Simulation summary

Calculations on ZnPdO3 in R-3 (at 600 K) with r²SCAN yield a lattice thermal conductivity of 5.2 W/(m·K), a lattice thermal conductivity without isotope scattering of 5.2 W/(m·K), a lattice thermal conductivity including grain-boundary scattering (100 nm grains) of 3.7 W/(m·K), a lattice thermal diffusivity of 1.4 mm²/s, a volumetric heat capacity at constant volume of 3.62 MJ/(m³ K) and an anharmonic linewidth/frequency (heat-capacity-weighted, %) of 2.6. Calculations on aluminum diboride in P6/mmm, no. 191 (T/K = 600) with r²SCAN (remark: metallic, and in good metals electrons carry most of the heat; by r2SCAN, their part is 180 W/(m K) at 300 K; the lattice part leaves out scattering by electrons, so may be too high) yield a lattice thermal conductivity of 19 W/(m·K), a lattice thermal conductivity without isotope scattering of 20 W/(m·K), a lattice thermal conductivity including grain-boundary scattering (100 nm grains) of 16 W/(m·K), a lattice thermal diffusivity of 4.5 mm²/s, a volumetric heat capacity at constant volume of 4.25 MJ/(m³ K) and an anharmonic linewidth/frequency (heat-capacity-weighted, %) of 3.1. Calculations on Na2Ge3P3 in C2/m, no. 12 (T/K = 300) with r²SCAN yield a phonon thermal conductivity along the a axis of 0.70 W/(m·K), a b-axis lattice thermal conductivity of 3.4 W/(m·K) and a lattice part of the thermal conductivity along c of 0.72 W/(m·K). Calculations on Cs2NaTlF6 in Fm-3m, no. 225 (T/K = 300) with r²SCAN yield a lattice thermal conductivity of 1.0 W/(m·K), a lattice thermal conductivity without isotope scattering of 1.0 W/(m·K), a lattice thermal conductivity including grain-boundary scattering (100 nm grains) of 0.87 W/(m·K), a lattice thermal diffusivity of 0.48 mm²/s, a volumetric heat capacity at constant volume of 2.11 MJ/(m³ K) and an anharmonic linewidth/frequency (heat-capacity-weighted, %) of 7.7. With r²SCAN, we obtain for Pr3Si2O8Cl in C2/c, no. 15 (T/K = 300) a phonon thermal conductivity along the a axis of 1.7 W/(m·K), a b-axis lattice thermal conductivity of 1.8 W/(m·K) and a lattice part of the thermal conductivity along c of 2.1 W/(m·K). Calculations on Ba2MnAs2 in Ibam, no. 72 (T/K = 600) with r2SCAN+rVV10 yield a phonon thermal conductivity along the a axis of 0.87 W/(m·K), a b-axis lattice thermal conductivity of 0.72 W/(m·K) and a lattice part of the thermal conductivity along c of 1.3 W/(m·K). Calculations on Sr2DyRuO6 in P21/c (at 600 K) with r²SCAN yield a lattice thermal conductivity of 1.8 W/(m·K), a lattice thermal conductivity without isotope scattering of 1.8 W/(m·K), a lattice thermal conductivity including grain-boundary scattering (100 nm grains) of 1.6 W/(m·K), a lattice thermal diffusivity of 0.62 mm²/s, a volumetric heat capacity at constant volume of 2.86 MJ/(m³ K) and an anharmonic linewidth/frequency (heat-capacity-weighted, %) of 6.4. With r2SCAN+U+rVV10, we obtain for cobalt(II) bromide in P-3m1, no. 164 (T/K = 300) a phonon thermal conductivity along the a axis of 4.9 W/(m·K), a b-axis lattice thermal conductivity of 4.9 W/(m·K) and a lattice part of the thermal conductivity along c of 0.82 W/(m·K). With r²SCAN, we obtain for Sr2GaGeN in P21/m, no. 11 (T/K = 300) a lattice thermal conductivity of 3.9 W/(m·K), a lattice thermal conductivity without isotope scattering of 3.9 W/(m·K), a lattice thermal conductivity including grain-boundary scattering (100 nm grains) of 2.7 W/(m·K), a lattice thermal diffusivity of 2.4 mm²/s, a volumetric heat capacity at constant volume of 1.63 MJ/(m³ K) and an anharmonic linewidth/frequency (heat-capacity-weighted, %) of 1.8. With r²SCAN, we obtain for olivine-type Mg2SiSe4 (T/K = 600) a lattice thermal conductivity of 1.5 W/(m·K), a lattice thermal conductivity without isotope scattering of 1.5 W/(m·K), a lattice thermal conductivity including grain-boundary scattering (100 nm grains) of 1.2 W/(m·K), a lattice thermal diffusivity of 0.85 mm²/s, a volumetric heat capacity at constant volume of 1.73 MJ/(m³ K) and an anharmonic linewidth/frequency (heat-capacity-weighted, %) of 5.0. Calculations on Ca2BiTaO6 in Cmc21, no. 36 (T/K = 300) with r²SCAN yield a lattice thermal conductivity of 1.1 W/(m·K), a lattice thermal conductivity without isotope scattering of 1.1 W/(m·K), a lattice thermal conductivity including grain-boundary scattering (100 nm grains) of 1.0 W/(m·K), a lattice thermal diffusivity of 0.53 mm²/s, a volumetric heat capacity at constant volume of 2.16 MJ/(m³ K) and an anharmonic linewidth/frequency (heat-capacity-weighted, %) of 7.6. Calculations on SrAl4S7 in Pmn21 (at 600 K) with r²SCAN yield a lattice thermal conductivity of 0.73 W/(m·K), a lattice thermal conductivity without isotope scattering of 0.73 W/(m·K), a lattice thermal conductivity including grain-boundary scattering (100 nm grains) of 0.70 W/(m·K), a lattice thermal diffusivity of 0.43 mm²/s, a volumetric heat capacity at constant volume of 1.71 MJ/(m³ K) and an anharmonic linewidth/frequency (heat-capacity-weighted, %) of 6.8. Calculations on HgCd2Se3 in Cc, no. 9 (T/K = 300) with r2SCAN+rVV10 yield a lattice thermal conductivity of 0.70 W/(m·K), a lattice thermal conductivity without isotope scattering of 0.71 W/(m·K), a lattice thermal conductivity including grain-boundary scattering (100 nm grains) of 0.57 W/(m·K), a lattice thermal diffusivity of 0.50 mm²/s, a volumetric heat capacity at constant volume of 1.40 MJ/(m³ K) and an anharmonic linewidth/frequency (heat-capacity-weighted, %) of 4.3. With r²SCAN, we obtain for ZnSiAsP in Cc, no. 9 (T/K = 300) a phonon thermal conductivity along the a axis of 22 W/(m·K), a b-axis lattice thermal conductivity of 21 W/(m·K) and a lattice part of the thermal conductivity along c of 24 W/(m·K). Calculations on ordered Mg0.5Zn0.5Se0.5S0.5 in R3m, no. 160 (T/K = 300) with r²SCAN yield a lattice thermal conductivity of 17 W/(m·K), a lattice thermal conductivity without isotope scattering of 18 W/(m·K), a lattice thermal conductivity including grain-boundary scattering (100 nm grains) of 8.8 W/(m·K), a lattice thermal diffusivity of 10 mm²/s, a volumetric heat capacity at constant volume of 1.66 MJ/(m³ K) and an anharmonic linewidth/frequency (heat-capacity-weighted, %) of 0.96. With r²SCAN, we obtain for NaP4N7 in C2/c, no. 15 (T/K = 600) a lattice thermal conductivity of 9.1 W/(m·K), a lattice thermal conductivity without isotope scattering of 9.2 W/(m·K), a lattice thermal conductivity including grain-boundary scattering (100 nm grains) of 6.5 W/(m·K), a lattice thermal diffusivity of 3.0 mm²/s, a volumetric heat capacity at constant volume of 3.09 MJ/(m³ K) and an anharmonic linewidth/frequency (heat-capacity-weighted, %) of 1.9. Calculations on ZnTeO4 in C2/c, no. 15 (T/K = 300) with r²SCAN yield a lattice thermal conductivity of 5.8 W/(m·K), a lattice thermal conductivity without isotope scattering of 5.9 W/(m·K), a lattice thermal conductivity including grain-boundary scattering (100 nm grains) of 4.0 W/(m·K), a lattice thermal diffusivity of 2.5 mm²/s, a volumetric heat capacity at constant volume of 2.31 MJ/(m³ K) and an anharmonic linewidth/frequency (heat-capacity-weighted, %) of 2.4. With r²SCAN, we obtain for Bi2MoO6 in Pca21 (at 300 K) a lattice thermal conductivity of 1.7 W/(m·K), a lattice thermal conductivity without isotope scattering of 1.7 W/(m·K), a lattice thermal conductivity including grain-boundary scattering (100 nm grains) of 1.5 W/(m·K), a lattice thermal diffusivity of 0.70 mm²/s, a volumetric heat capacity at constant volume of 2.36 MJ/(m³ K) and an anharmonic linewidth/frequency (heat-capacity-weighted, %) of 4.5. Calculations on FePdPt2O6 in Cmmm, no. 65 (T/K = 600) with r2SCAN+U yield a lattice thermal conductivity of 14 W/(m·K), a lattice thermal conductivity without isotope scattering of 14 W/(m·K), a lattice thermal conductivity including grain-boundary scattering (100 nm grains) of 8.6 W/(m·K), a lattice thermal diffusivity of 4.2 mm²/s, a volumetric heat capacity at constant volume of 3.38 MJ/(m³ K) and an anharmonic linewidth/frequency (heat-capacity-weighted, %) of 1.8. Calculations on betaII-lithium iron silicate (T/K = 300) with r2SCAN+U yield a lattice thermal conductivity of 9.9 W/(m·K), a lattice thermal conductivity without isotope scattering of 10 W/(m·K), a lattice thermal conductivity including grain-boundary scattering (100 nm grains) of 5.9 W/(m·K), a lattice thermal diffusivity of 3.6 mm²/s, a volumetric heat capacity at constant volume of 2.76 MJ/(m³ K) and an anharmonic linewidth/frequency (heat-capacity-weighted, %) of 1.4. Calculations on Ba3YScS6 in R-3c (at 600 K) with r2SCAN+rVV10 yield a lattice thermal conductivity of 1.2 W/(m·K), a lattice thermal conductivity without isotope scattering of 1.2 W/(m·K), a lattice thermal conductivity including grain-boundary scattering (100 nm grains) of 1.0 W/(m·K), a lattice thermal diffusivity of 0.80 mm²/s, a volumetric heat capacity at constant volume of 1.54 MJ/(m³ K) and an anharmonic linewidth/frequency (heat-capacity-weighted, %) of 4.5. With r2SCAN+U, we obtain for MnRuO4 in I41md, no. 109 (T/K = 300) a phonon thermal conductivity along the a axis of 26 W/(m·K), a b-axis lattice thermal conductivity of 26 W/(m·K) and a lattice part of the thermal conductivity along c of 36 W/(m·K). Calculations on Ho2HgO4 in C2/m, no. 12 (T/K = 600) with r²SCAN yield a phonon thermal conductivity along the a axis of 3.0 W/(m·K), a b-axis lattice thermal conductivity of 2.5 W/(m·K) and a lattice part of the thermal conductivity along c of 2.8 W/(m·K). With r²SCAN, we obtain for Sr3InRhO6 in R-3c (at 600 K) a phonon thermal conductivity along the a axis of 2.4 W/(m·K), a b-axis lattice thermal conductivity of 2.4 W/(m·K) and a lattice part of the thermal conductivity along c of 4.0 W/(m·K). With r²SCAN, we obtain for Ti2Ni2GaBi in I-42d (at 300 K) a lattice thermal conductivity of 8.6 W/(m·K), a lattice thermal conductivity without isotope scattering of 8.8 W/(m·K), a lattice thermal conductivity including grain-boundary scattering (100 nm grains) of 4.5 W/(m·K), a lattice thermal diffusivity of 3.8 mm²/s, a volumetric heat capacity at constant volume of 2.30 MJ/(m³ K) and an anharmonic linewidth/frequency (heat-capacity-weighted, %) of 0.62. Calculations on Sc2Te5O13 in P-1, no. 2 (T/K = 300) with r2SCAN+rVV10 yield a phonon thermal conductivity along the a axis of 2.7 W/(m·K), a b-axis lattice thermal conductivity of 2.0 W/(m·K) and a lattice part of the thermal conductivity along c of 1.7 W/(m·K). With r²SCAN, we obtain for Ag3Sn2Si3P6 in I-43m, no. 217 (T/K = 600) a lattice thermal conductivity of 0.63 W/(m·K), a lattice thermal conductivity without isotope scattering of 0.69 W/(m·K), a lattice thermal conductivity including grain-boundary scattering (100 nm grains) of 0.59 W/(m·K), a lattice thermal diffusivity of 0.32 mm²/s, a volumetric heat capacity at constant volume of 1.98 MJ/(m³ K) and an anharmonic linewidth/frequency (heat-capacity-weighted, %) of 5.6. With r2SCAN+rVV10, we obtain for CsAuS3 in C2/c (at 300 K) a lattice thermal conductivity of 0.78 W/(m·K), a lattice thermal conductivity without isotope scattering of 0.78 W/(m·K), a lattice thermal conductivity including grain-boundary scattering (100 nm grains) of 0.69 W/(m·K), a lattice thermal diffusivity of 0.58 mm²/s, a volumetric heat capacity at constant volume of 1.35 MJ/(m³ K) and an anharmonic linewidth/frequency (heat-capacity-weighted, %) of 4.1. With r²SCAN, we obtain for silver metaborate in I-42d, no. 122 (T/K = 300) a phonon thermal conductivity along the a axis of 8.4 W/(m·K), a b-axis lattice thermal conductivity of 8.4 W/(m·K) and a lattice part of the thermal conductivity along c of 7.9 W/(m·K). Calculations on MnInAlS4 in I-4, no. 82 (T/K = 600) with r²SCAN yield a phonon thermal conductivity along the a axis of 3.4 W/(m·K), a b-axis lattice thermal conductivity of 3.4 W/(m·K) and a lattice part of the thermal conductivity along c of 3.8 W/(m·K). With r2SCAN+U, we obtain for CuCoGaF6 in P-31c, no. 163 (T/K = 300) a lattice thermal conductivity of 1.5 W/(m·K), a lattice thermal conductivity without isotope scattering of 1.5 W/(m·K), a lattice thermal conductivity including grain-boundary scattering (100 nm grains) of 1.4 W/(m·K), a lattice thermal diffusivity of 0.50 mm²/s, a volumetric heat capacity at constant volume of 2.97 MJ/(m³ K) and an anharmonic linewidth/frequency (heat-capacity-weighted, %) of 7.0. Calculations on ordered BeSn0.5Ge0.5As2 in I-4, no. 82 (T/K = 300) with r²SCAN yield a phonon thermal conductivity along the a axis of 32 W/(m·K), a b-axis lattice thermal conductivity of 32 W/(m·K) and a lattice part of the thermal conductivity along c of 27 W/(m·K).